Computed values

YCrNbO6 (space group Pna21) by r2SCAN+U => magnetic moment per atom 0.2 μB per atom
niobium monofluoride (space group P2₁/c) by r²SCAN => magnetic moment per atom 0.0 μB per atom